Simulation summary

Q: What does r²SCAN shifted to the HSE06 gap give for LiSbS2 (space group R-3)?
A: The long-wavelength index of refraction is 2.73, the electronic contribution to the dielectric constant is 7.47, the refractive index at 589 nm is 3.08, the long-wavelength Δn is 0.240, the optical birefringence at 589 nm is 0.246 and the direct absorption onset at α = 1 μm⁻¹ is 2.35 eV.

Task: estimate the r²SCAN+U+rVV10 shifted to the HSE06 gap result for rubidium mercury manganese chloride (Rb3HgMn2Cl9) (space group P-3m1).
Answer: long-wavelength index of refraction 1.82, electronic contribution to the dielectric constant 3.32, refractive index at 589 nm 1.88, long-wavelength Δn 0.005, optical birefringence at 589 nm 0.015 and reciprocal dispersive power 16

Q: What does r²SCAN+rVV10 shifted to the HSE06 gap give for Sn2(BF4)F3 (space group Pnma)?
A: The long-wavelength index of refraction is 1.66, the electronic contribution to the dielectric constant is 2.74, the refractive index at 589 nm is 1.69, the long-wavelength Δn is 0.017, the optical birefringence at 589 nm is 0.019 and the reciprocal dispersive power is 29.

Q: What does r²SCAN+rVV10 shifted to the HSE06 gap give for cobalt vanadium sulfide (CoVS3) (space group P21/m)?
A: The long-wavelength index of refraction is 4.13, the electronic contribution to the dielectric constant is 17.1, the refractive index at 589 nm is 4.43, the long-wavelength Δn is 0.789, the optical birefringence at 589 nm is 0.898 and the direct absorption onset at α = 1 μm⁻¹ is 1.45 eV.

Task: estimate the r²SCAN+rVV10 shifted to the HSE06 gap result for K2HfI2Br4 (space group I4/mmm).
Answer: long-wavelength index of refraction 1.95, electronic contribution to the dielectric constant 3.79, refractive index at 589 nm 2.03, long-wavelength Δn 0.041, optical birefringence at 589 nm 0.052 and reciprocal dispersive power 16

Q: What does r²SCAN+rVV10 shifted to the HSE06 gap give for potassium magnesium sulfide (K2MgS2) (space group Ibam)?
A: The long-wavelength index of refraction is 1.84, the electronic contribution to the dielectric constant is 3.40, the refractive index at 589 nm is 1.90, the long-wavelength Δn is 0.028, the optical birefringence at 589 nm is 0.033 and the reciprocal dispersive power is 22.

Q: What does r²SCAN+U+rVV10 shifted to the HSE06 gap give for Cs2CuMnCl6 (space group P4/nmm)?
A: The long-wavelength index of refraction is 2.13, the electronic contribution to the dielectric constant is 4.53, the refractive index at 589 nm is 2.65, the long-wavelength Δn is 0.360, the optical birefringence at 589 nm is 0.767 and the direct absorption onset at α = 1 μm⁻¹ is 1.77 eV.

Task: estimate the r²SCAN shifted to the HSE06 gap result for BiMg2O2(PO4) (space group Cmcm).
Answer: long-wavelength index of refraction 1.83, electronic contribution to the dielectric constant 3.35, refractive index at 589 nm 1.86, long-wavelength Δn 0.064, optical birefringence at 589 nm 0.074 and reciprocal dispersive power 37